Relaxed structures from a DFT study of gaseous LaCl3(thf); name: trichloro(tetrahydrofuran)lanthanum

They can include metastable forms and fragments. An ion may have rearranged or come apart. Learned potentials proposed many of the starting structures.

The neutral form of LaCl3(thf) (4 C, 3 Cl, 8 H, 1 La and 1 O atoms, singlet), relaxed in ωB97X-D3(BJ):
17
pbc="F F F"
La -2.075 -0.161 1.826
Cl -2.771 -2.672 2.108
Cl 0.107 0.62 3.072
Cl -3.799 1.694 1.147
C 1.611 -0.36 -0.327
C 1.135 0.76 -1.257
C -0.287 1.016 -0.774
O -0.74 -0.263 -0.235
C 0.362 -1.215 -0.193
H 2.46 -0.929 -0.732
H 1.894 0.045 0.657
H 1.128 0.418 -2.305
H 1.755 1.665 -1.197
H -0.993 1.315 -1.561
H -0.316 1.758 0.042
H 0.299 -1.773 0.755
H 0.23 -1.92 -1.029

The cation of LaCl3(thf) (4 C, 3 Cl, 8 H, 1 La and 1 O atoms, charge +1, doublet), relaxed in ωB97X-D3(BJ):
17
pbc="F F F"
La -2.437 -0.481 1.348
Cl -2.049 -2.551 2.767
Cl -1.882 1.819 2.634
Cl -4.326 1.428 1.824
C 1.763 -0.472 -0.387
C 1.317 0.682 -1.29
C -0.073 1.021 -0.766
O -0.569 -0.233 -0.16
C 0.481 -1.266 -0.227
H 2.566 -1.078 -0.83
H 2.112 -0.102 0.59
H 1.263 0.353 -2.34
H 1.988 1.55 -1.242
H -0.786 1.32 -1.547
H -0.057 1.778 0.033
H 0.418 -1.866 0.693
H 0.268 -1.902 -1.1

The anion of LaCl3(thf) (4 C, 3 Cl, 8 H, 1 La and 1 O atoms, charge -1, doublet), relaxed in ωB97X-D3(BJ):
17
pbc="F F F"
La -2.268 -0.839 1.669
Cl -3.874 -1.582 3.683
Cl 0.096 -0.245 2.862
Cl -3.622 1.033 0.275
C 1.745 -0.213 -0.46
C 1.12 0.997 -1.159
C -0.297 0.99 -0.592
O -0.606 -0.4 -0.352
C 0.586 -1.203 -0.45
H 2.632 -0.612 -0.977
H 2.018 0.041 0.576
H 1.1 0.849 -2.252
H 1.644 1.943 -0.95
H -1.066 1.396 -1.262
H -0.345 1.531 0.368
H 0.611 -1.894 0.405
H 0.528 -1.792 -1.383

The neutral form of LaCl2(thf) (4 C, 2 Cl, 8 H, 1 La and 1 O atoms, doublet), relaxed in ωB97X-D3(BJ):
16
pbc="F F F"
La -2.559 0.466 1.083
Cl -1.417 -1.548 2.339
Cl -3.548 2.665 2.109
C 1.393 0.054 0.312
C 0.902 -1.161 -0.502
C -0.422 -0.696 -1.13
O -0.694 0.615 -0.569
C 0.584 1.213 -0.253
H 1.152 -0.081 1.377
H 2.476 0.223 0.22
H 1.618 -1.44 -1.289
H 0.746 -2.032 0.148
H -0.367 -0.591 -2.225
H -1.279 -1.346 -0.886
H 1.014 1.62 -1.184
H 0.4 2.037 0.451

The cation of LaCl2(thf) (4 C, 2 Cl, 8 H, 1 La and 1 O atoms, charge +1, singlet), relaxed in ωB97X-D3(BJ):
16
pbc="F F F"
La -2.927 0.913 0.426
Cl -3.654 -1.413 1.112
Cl -2.219 2.362 2.381
C 1.535 0.207 0.251
C 1.223 -0.978 -0.668
C -0.297 -1.052 -0.64
O -0.739 0.333 -0.35
C 0.438 1.189 -0.11
H 1.458 -0.081 1.312
H 2.535 0.631 0.083
H 1.583 -0.78 -1.69
H 1.676 -1.918 -0.326
H -0.751 -1.353 -1.595
H -0.683 -1.687 0.171
H 0.65 1.731 -1.044
H 0.173 1.897 0.689

The anion of LaCl2(thf) (4 C, 2 Cl, 8 H, 1 La and 1 O atoms, charge -1, singlet), relaxed in ωB97X-D3(BJ):
16
pbc="F F F"
La -1.697 3.634 0.718
Cl -2.462 1.213 1.451
Cl 0.575 4.175 -0.511
C 0.964 0.16 -0.306
C 0.65 -0.741 0.91
C -0.335 -1.781 0.344
O -0.189 -1.735 -1.074
C -0.001 -0.355 -1.379
H 0.822 1.231 -0.103
H 2.006 0.024 -0.637
H 1.563 -1.221 1.296
H 0.188 -0.173 1.731
H -0.131 -2.814 0.668
H -1.372 -1.515 0.62
H -0.968 0.18 -1.323
H 0.387 -0.282 -2.406
